1. tetragonal Sr4Pt2Cd6Al7Ga (I-42m): MS1 (remark: doubtful: it includes the strain energy of another functional's geometry) formation energy -0.39 eV per atom
2. trigonal SnPtS4 (P-3m1), neutral tin self-interstitial (Sn_i), 36-atom supercell: r2SCAN+D3(BJ) (remark: doubtful: the moment doesn't fit the electron count, so bands are partly filled on this k-mesh) net spin moment of the cell 1.08 μB, largest spin moment on one atom 0.062 μB
3. orthorhombic Fe4Co(010) (Fmmm), 5.9 Å thin film: DFT (PBEsol) surface energy 2.82 J/m²
4. trigonal PbRu2O6 (P-31m): r2SCAN+rVV10 formation energy -1.13 eV per atom
5. orthorhombic Pd2Au5Zn (Pbam), neutral palladium-site vacancy (V_Pd), 32-atom supercell: DFT (r2SCAN) mean outward shift of the defect site's first shell of neighbours -0.036 Å, largest shift of a host atom 0.148 Å
6. trigonal GeC (P3m1), gallium at the germanium position (Ga_Ge) (site 5 of 5), 1/15 substitution: DFT (r2SCAN) (remark: doubtful) mean distance from the doped site to its 4 nearest neighbours 2.022 Å
7. cubic CoGaSn (F-43m), copper at the gallium position (Cu_Ga), 1/8 substitution: DFT (r2SCAN) substitution energy 0.76 eV
8. monoclinic CaPt4Au8 (C2/m), neutral gold-site vacancy (V_Au) (next to 5 Au, 1 Ca and 4 Pt), vs. pure elements, 26 atoms/cell: PET-OMAD-S (machine-learned potential) formation energy 0.84 eV
9. rock-salt BaO (Fm-3m), Si substituting for O, 12.5% Si: PBEsol+SOC calculated gap between filled and empty levels 0.000 eV
10. tetragonal CaCo2Si2(100) (I4/mmm), 5.8 Å thin film: hybrid DFT (HSE06) density of states within about 0.2 eV of the Fermi level 0.489 states/eV per atom
11. K2NaNbO4 (I-4), (100) surface, 5.7 Å film: HSE12s calculated band gap 5.21 eV
12. BaCa2Mg9 (C2/m), Cd substituting for Mg (site 2 of 3), 1 in 27: PET-OMat-S (machine-learned potential) substitution energy -0.36 eV
13. Sn3S5Se, sheet: DFT (r2SCAN) lattice constant a 6.404 Å, height between the outermost atoms 3.069 Å
14. tetragonal LaVO4 (I41/amd), Ca substituting for La, 1 in 6: DFT (PBEsol) net spin moment of the cell 0.941 μB, largest spin moment on one atom 0.055 μB
15. orthorhombic Sr2Fe3O3S2 (Pbam): DFT (PBEsol) lattice constant a 7.164 Å, lattice constant b 10.03 Å, lattice constant c 3.910 Å
16. cubic MgRh4Se8(001) (F-43m), 15.6 Å thin film: DFT-LDA (remark: doubtful: it includes the strain energy of another functional's geometry) surface energy 0.52 J/m²